| compound | symmetry | case | method | remark | result |
|---|---|---|---|---|---|
| the reaction C2H2* → CHC* + H* on Mo(111) | - | - | rev-vdW-DF2 | not checked against measurements | ΔrE for separately adsorbed species -0.32 eV |
| hydrogenated amorphous silicon carbide (SiC:H) with 42% H (modelled as Si40C44H60) | - | reaction Si-H + HF → Si-F + H2 of one molecule with one Si-H bond, at one 1.49 Å bond picked for a low transition state, with the attacked Si bonded to H at 1.49, C at 1.86, C at 1.90 and C at 1.92 Å, and the leaving H to 1 Si, with the molecule beside it, before it reacts | r2SCAN+rVV10 | the glass is a bond-switching model | Bader charge on Si at the site of attack 2.73 e; Bader charge q(H) of the leaving atom -0.68 e; net atomic charge of the molecule's F from Bader analysis -0.78 e; Bader charge of the transferred hydrogen 0.72 e |
| hexagonal La2O3 | - | Sc on the La site | r2SCAN | - | distance between Sc and its nearest neighbor O in the +2 charge state 2.00 angstrom; off-center distance of the Sc dopant, charge state +2 0.43 angstrom; distance between Sc and its nearest neighbor O in the 0 charge state 2.02 angstrom; off-center distance of the Sc dopant, charge state 0 0.48 angstrom; distance between Sc and its nearest neighbor O in the -1 charge state 2.01 angstrom; off-center distance of the Sc dopant, charge state -1 0.47 angstrom |
| W(110) (clean surface) | - | reaction HfCl4 → HfCl3* + Cl* at a full inhibitor layer of pyrrole (bound by pyrrole → C4H4N* + ½ H2; 4.7 per nm²), 1.48 nm² cell, gas at 10 Pa | transition-state theory on rev-vdW-DF2//r2SCAN+rVV10 | not checked against measurements; with estimated vibrations | log10 of the rate constant from the adsorbed state in s⁻¹ at 250 °C -1.9 |
| the aqueous half-reaction [Mn(HO2)2(H2O)4]⁺ + e⁻ ⇌ [Mn(HO2)2(H2O)4] | - | ligand, in any protonation state: peroxide | ωB97M-V/SMD//B3LYP-D4 with no outer waters and a literature proton hydration energy | this method missed its lab check; the method's mean absolute error on like measurements is 0.49 V | standard-state reduction potential referenced to SHE 0.54 V |
| 2×1-reconstructed (100) face of germanium with one hydrogen atom chemisorbed on every dimer atom | - | band of the wag of CH2 bonded to C and N (mixed with the umbrella of CH3 bonded to C; 3 modes per cell) at the reacting site after the step Ge-H* + Hf(NEtMe)4 → Ge-Hf(NEtMe)3* + HNEtMe, 1.3 nm² cell | PBEsol | not checked against measurements; the product may have lower forms | IR intensity per cell with the field normal to the surface 3.7 km/mol |
| *SiF3N(CH3)2 → *SiF2N(CH3)2 + *F on t-MoSi2(112) (tetragonal phase, Si-terminated) | - | - | RPBE//rev-vdW-DF2 | - | transition-state energy referenced to the vapor-phase reactant 0.93 eV |
| diamond cubic Si | - | substitutional Co, charge 0, spin 1/2, about C3v symmetry, nucleus: Si with 1 Co at 2.31 Å and 3 Si at 2.35 Å, 2.31 Å from the atom with the most spin | HSE06 | not fully relaxed; may be spin-contaminated; the isotropic part lacks core polarization | A_iso(²⁹Si) -47.7 MHz; ²⁹Si anisotropic hyperfine parameter b (with A∥ = a + 2b) -8.78 MHz |
| F-terminated wurtzite ZnO(10-10) with 11.9 F/nm² | - | reaction Zn(DME)* + 2 F* → Zn vacancy + ZnF2(DME)(g) (DME = 1,2-dimethoxyethane) at a top Zn atom (originally bonded to 4 F and 1 O), 1.34 nm² cell | RPBE//r2SCAN+rVV10 | not checked against measurements; the surface is metastable, as it has a lower form | energy required for desorption of the etch product 0.97 eV |
| cleavage of the Si–Si bond in the Si cluster model SiH2(OH)-Si(OH)3 by aqueous HF2⁻ | - | 3 further explicit waters, etchant at 1 mol/L, associative path | r2SCAN-D4/SMD//B3LYP-D4 | this method missed its lab check; B3LYP-D4 and ωB97M-V disagree, so the saddle may be misplaced | Gibbs energy of activation at 25 °C taken as the largest increase from the reactants or any preceding minimum 96.5 kJ/mol; log10(k_Eyring/s⁻¹) per bond at 25 °C with 1 mol/L etchant -4.1 |
| Ir3Sn7 | #229 | r2SCAN structure | r2SCAN | - | ⟨vF⟩ 3.80 ×10⁵ m/s |
| gas-phase electron–HCO collision process yielding the CH⁺ fragment ion, a neutral O atom and 2 free electrons | - | - | PBE0-D3(BJ)//ωB97X-D3(BJ) | not checked against measurements | 0 K thermochemical threshold energy 19.36 eV |